Computed values

We ran LDA on BiTeS [C2/m, no. 12] (+1.2% uniaxial strain along [010]) and found that its cell volume per atom is 29 A^3/atom.